Computed values

Within PBEsol, the band of the antisymmetric deformation of SiH3 bonded to Ge (2 modes per cell) at the reacting site after the step SiH4(g) → SiH3* + H* (at the two atoms of one dimer (bare Si and bare Ge)) on otherwise H-terminated Si(001)-2×1 (slab model with a cell area of 2.4 nm²) (remark: not checked against measurements; the product may have lower forms) is found to have an IR intensity per cell with the field normal to the surface of 1.5 km/mol. Within PBEsol, the band of the Si-O stretch of O bonded to Ru and Si (one mode per cell) at the reacting site after the step O-H* + Ru(EtCp)(dmpd) → O-Ru(EtCp)* + Hdmpd (dmpd = 2,4-dimethylpentadienyl) on α-cristobalite SiO2(101) with a single-silanol density of 4.9 nm⁻² (slab model with a cell area of 1.6 nm²) (remark: not checked against measurements; the product may have lower forms; rough, from few k-points) is found to have an in-plane IR intensity per cell (x + y) of 30 km/mol. The band of the O-H stretch of hydrogen-bonded OH bonded to Si (9 modes per cell) on β-Si3N4(0001) with 6.0 OH and 6.0 NH per nm² (1.5 nm² cell) was studied in PBEsol (remark: not checked against measurements), where its IR intensity per cell with the field normal to the surface equals 230 km/mol.